Computed values

Ca2 F6 Sr1 (I4/mmm, tetragonal)
functional: r2SCAN+rVV10
calculated density: 3.68 g/cm³
formation energy with respect to competing phases: 14 meV atom⁻¹
atomisation energy per atom: 5.57 eV per atom